First-principles data

Q: What does HSEsol give for Li2InAlSe4 (I-42m)?
A: The calculated widest gap near the Fermi level is 2.435 eV and the calculated gap between filled and empty levels is 2.435 eV.

Task: estimate the r2SCAN result for Ge2PN3 (P21).
Answer: volume 12.2 Å³ per atom

Q: What does PBEsol give for the Ru_Ni defect in CuAl2-type Ta2Ni (I4/mcm) (1 out of 8)?
A: The density of states within about 0.4 eV of the Fermi level is 0.898 states/eV per atom.

Q: What does r2SCAN give for the (001) surface of CaGaAl2 (Pnma) (16.9 Å film)?
A: The work function is 3.76 eV.

Task: estimate the rMS-RPBEl result for the (100) surface of SrIrBN (P4/nmm) (5.6 Å film) (remark: doubtful: it includes the strain energy of another functional's geometry).
Answer: surface energy 1.50 J/m²

Q: What does HSE06 give for the (11-20) surface of ScNbC2 (P63/mmc) (8.0 Å film)?
A: The calculated band gap is 0.00 eV.

Q: What does HSE06 give for a (110) slab of Li4UO5 (I4/m) (14.2 Å thick film)?
A: The calculated band gap is 4.05 eV.

Q: What does LDA give for a (100) slab of RbCl3 (P-1) (5.5 Å thick film)?
A: The ionization potential is 7.03 eV.

Task: estimate the HSE06 result for a (11-20) slab of ZrFeSb (P63mc) (6.5 Å thick film).
Answer: density of states within about 0.2 eV of the Fermi level 0.339 states/eV per atom, spin polarisation near the Fermi level 1.79 % and largest spin moment on one atom 2.875 μB

Task: estimate the r2SCAN result for Ba2SrCaTe4 (P2/m) (remark: doubtful).
Answer: mean electron effective mass 0.38 electron masses

Q: What does r2SCAN give for the V_Zn^{0} defect (site 3 of 3) in CaZn11 (I41/amd) (24-atom host supercell)?
A: The density of states within about 0.4 eV of the Fermi level is 0.228 states/eV per atom.

Q: What does N12 give for CsInF3 (R-3)?
A: The calculated band gap is 3.27 eV.

Task: estimate the rev-vdW-DF2 result for La2Sc (R32).
Answer: density of states within about 0.4 eV of the Fermi level 1.544 states/eV per atom

Task: estimate the HSE06 result for the Ti_In^{0} defect in Ti6InBi (Amm2) (supercell size: 32 atoms, reference: pure elements) (remark: doubtful: it includes the strain energy of another functional's geometry).
Answer: formation energy 0.59 eV

Q: What does r2SCAN give for Li substituting for Ag in YRhAuAg (Pmmm) (1 in 8)?
A: The substitution energy is -0.26 eV.

Q: What does PBEsol give for La4Cu6ZnCdSn8 (I-42m)?
A: The formation energy is -0.49 eV per atom.